Within r2SCAN+rVV10, the removal of one surface atom as CO2(g) on 4H-SiC(0001̄) with one H on each top C atom, after adsorbing 2.0 O per nm² (0.98 nm² cell) (remark: not checked against measurements; a rebuilt layer, which a real surface needn't reach; an upper bound; on the hexagonally stacked one of this polytype's two terraces) is found to have an E_removal (easiest site found, any ligands from the surface) of 6.24 eV. Within r2SCAN+rVV10, the removal of one surface atom as Ti(g) on rearranged form of bare C54-TiSi₂(001), after adsorbing 15.3 F per nm² (1.57 nm² cell) (remark: not checked against measurements; a rebuilt layer, which a real surface needn't reach; an upper bound) is found to have an E_removal (easiest site found, any ligands from the surface) of 7.77 eV. Within HSE06//r2SCAN+rVV10, the removal of one surface atom as GaF3(g) on GaN(10-10), with one F on each top Ga and one H on each top N, after replacing 1.0 N per nm² by 3 F each (0.99 nm² cell) (remark: not checked against measurements; a rebuilt layer, which a real surface needn't reach; an upper bound) is found to have an E_removal (easiest site found, any ligands from the surface) of 1.21 eV. The removal of one surface atom as GeCl(g) on Ge(110), H-capped at every top Ge atom, with Cl in place of 2.2 H per nm² (1.36 nm² cell) was studied in HSE06//r2SCAN+rVV10 (remark: not checked against measurements; an upper bound), where its E_removal (easiest site found, any ligands from the surface) equals 4.27 eV. Within r2SCAN+rVV10, the removal of one surface atom as SiF(g) on Si(111), with one F on each top Si atom (1.15 nm² cell) (remark: not checked against measurements; an upper bound) is found to have an E_removal (easiest site found, any ligands from the surface) of 6.09 eV. The removal of one surface atom as TaO2(g) on initially bare cubic TaN(100), after adsorbing 15.6 O per nm² (0.77 nm² cell) was studied in r2SCAN+rVV10 (remark: not checked against measurements; a rebuilt layer, which a real surface needn't reach; an upper bound; r2SCAN+rVV10's magnetism here may be an artefact; the slab may be too thin; the starting surface has a lower form), where its E_removal (easiest site found, any ligands from the surface) equals 8.56 eV. Within r2SCAN+rVV10, the removal of one surface atom as CCl4(g) on diamond(100)-(2×1), with one H on each dimer atom, after replacing 11.9 H per nm² by Cl (1.01 nm² cell) (remark: not checked against measurements; an upper bound) is found to have an E_removal (easiest site found, any ligands from the surface) of 3.16 eV. The removal of one surface atom as AuCl(g) on Au(100) slab, initially bare, with Cl surface coverage of 17.8 atoms per square nanometre (1.34 nm² cell) was studied in RPBE//r2SCAN+rVV10 (remark: not checked against measurements; a lower structure may exist; a rebuilt layer, which a real surface needn't reach; an upper bound), where its E_removal (easiest site found, any ligands from the surface) equals 0.65 eV. Within rev-vdW-DF2//r2SCAN+rVV10, the removal of one surface atom as H2O(g) on α-MoO₃(010) (initially bare) at a coverage of 10.8 HF/nm² (1.29 nm² cell) (remark: not checked against measurements; a rebuilt layer, which a real surface needn't reach; an upper bound; the slab may be too thin) is found to have an E_removal (easiest site found, any ligands from the surface) of 0.87 eV. The removal of one surface atom as InBr3(g) on initially bare InP(110), after adsorbing 2.7 Br per nm² (1.47 nm² cell) was studied in rev-vdW-DF2//r2SCAN+rVV10 (remark: not checked against measurements; a rebuilt layer, which a real surface needn't reach; an upper bound), where its E_removal (easiest site found, any ligands from the surface) equals 4.58 eV. The removal of one surface atom as Ru(g) on initially bare Ru(10-10), after adsorbing 1.1 Cl per nm² (0.92 nm² cell) was studied in rev-vdW-DF2//r2SCAN+rVV10 (remark: not checked against measurements; an upper bound; its electronic state is in doubt; r2SCAN+rVV10's magnetism here may be an artefact), where its E_removal (easiest site found, any ligands from the surface) equals 8.33 eV. Within RPBE//r2SCAN+rVV10, the removal of one surface atom as NH3(g) on β-Si₃N₄(0001) surface with initial F and NH coverages of 6.0 and 6.0 nm⁻², respectively, after uptake of 1.3 HF per nm² (1.50 nm² cell) (remark: not checked against measurements; a rebuilt layer, which a real surface needn't reach; an upper bound) is found to have an E_removal (easiest site found, any ligands from the surface) of 3.25 eV. The removal of one surface atom as GaF3(g) on initially unpassivated GaAs(110) with fluorine adsorbed to an areal density of 22.2 atoms/nm² (1.35 nm² cell) was studied in RPBE//r2SCAN+rVV10 (remark: not checked against measurements; a rebuilt layer, which a real surface needn't reach; an upper bound), where its E_removal (easiest site found, any ligands from the surface) equals 1.53 eV. Within rev-vdW-DF2//r2SCAN+rVV10, the removal of one surface atom as SrBr2(g) on SrO-terminated tetragonal SrTiO₃(001), initially clean, with 2.5 HBr nm⁻² adsorbed (1.21 nm² cell) (remark: not checked against measurements; an upper bound) is found to have an E_removal (easiest site found, any ligands from the surface) of 4.14 eV. Within rev-vdW-DF2//r2SCAN+rVV10, the removal of one surface atom as H2O(g) on restructured bare (001) surface of monoclinic ZrO₂ following uptake of 5.6 HCl per nm² (1.07 nm² cell) (remark: not checked against measurements; a rebuilt layer, which a real surface needn't reach; an upper bound) is found to have an E_removal (easiest site found, any ligands from the surface) of 1.40 eV. Within HSE06//r2SCAN+rVV10, the removal of one surface atom as H2O(g) on surface obtained by adsorbing 15.1 HF per nm² on bare a-HfO₂ (1.20 nm² cell) (remark: not checked against measurements; a rebuilt layer, which a real surface needn't reach; an upper bound; one patch of a glass that a learned potential made) is found to have an E_removal (easiest site found, any ligands from the surface) of 0.76 eV. The removal of one surface atom as InF3(g) on surface obtained by adsorbing 3.4 HF per nm² on bare a-InGaZnO₄ (1.16 nm² cell) was studied in RPBE//r2SCAN+rVV10 (remark: not checked against measurements; a rebuilt layer, which a real surface needn't reach; an upper bound; one patch of a glass that a learned potential made), where its E_removal (easiest site found, any ligands from the surface) equals 4.02 eV. Within RPBE//r2SCAN+rVV10, the removal of one surface atom as ZrH(g) on initially unpassivated ZrN(100) with hydrogen adsorbed to an areal density of 2.4 atoms/nm² (0.84 nm² cell) (remark: not checked against measurements; an upper bound) is found to have an E_removal (easiest site found, any ligands from the surface) of 7.61 eV. The removal of one surface atom as Mo(g) on Mo(211) slab, initially bare, with N surface coverage of 1.0 atoms per square nanometre (0.97 nm² cell) was studied in RPBE//r2SCAN+rVV10 (remark: not checked against measurements; an upper bound; its electronic state is in doubt; r2SCAN+rVV10's magnetism here may be an artefact), where its E_removal (easiest site found, any ligands from the surface) equals 6.65 eV. The removal of one surface atom as NH3(g) on AlN(0001) with 4.0 × 10¹⁴ HCl/cm² adsorbed on an initial termination of 75% Al–OH and 25% Al–H₂O (1.00 nm² cell) was studied in r2SCAN+rVV10 (remark: not checked against measurements; a rebuilt layer, which a real surface needn't reach; an upper bound; the polar slab has an unscreened field; the starting surface has a lower form), where its E_removal (easiest site found, any ligands from the surface) equals 2.60 eV. Within HSE06//r2SCAN+rVV10, the removal of one surface atom as H2O(g) on surface obtained by adsorbing 6.8 HCl per nm² on the bare (111) face of bixbyite-structured In₂O₃ (1.78 nm² cell) (remark: not checked against measurements; a rebuilt layer, which a real surface needn't reach; an upper bound) is found to have an E_removal (easiest site found, any ligands from the surface) of 1.22 eV. Within RPBE//r2SCAN+rVV10, the removal of one surface atom as AsCl3(g) on initially unpassivated In₀.₅Ga₀.₅As(110) with chlorine adsorbed to an areal density of 16.5 atoms/nm² (1.46 nm² cell) (remark: not checked against measurements; a rebuilt layer, which a real surface needn't reach; an upper bound; the alloy is an ordered stand-in) is found to have an E_removal (easiest site found, any ligands from the surface) of 0.16 eV. Within r2SCAN+rVV10, the removal of one surface atom as AlCl3(g) on hydroxylated α-Al2O3(1-102), with 4.1 terminal OH and 4.1 bridging OH per nm², after adsorbing 6.6 HCl per nm² (1.22 nm² cell) (remark: not checked against measurements; a rebuilt layer, which a real surface needn't reach; an upper bound; the starting surface has a lower form) is found to have an E_removal (easiest site found, any ligands from the surface) of 2.07 eV. Within rev-vdW-DF2//r2SCAN+rVV10, the removal of one surface atom as Rh(g) on Rh(100) slab, initially bare, with Cl surface coverage of 0.9 atoms per square nanometre (1.15 nm² cell) (remark: not checked against measurements; an upper bound) is found to have an E_removal (easiest site found, any ligands from the surface) of 6.60 eV.